Simulation summary

Ce₂O₂S(112̄0) (P3̄m1), thickness t = 3.9 Å by DFT-PBEsol -> electronic density of states near the Fermi level (within about 0.2 eV) 2.767 states/eV per atom, spin polarization near EF 97.66 %, maximum site-projected spin moment 0.773 μ_B
YHOSe(010) (P2₁/m), thickness t = 13.8 Å by r2SCAN+D3(BJ) -> conduction band minimum below the vacuum level 2.23 eV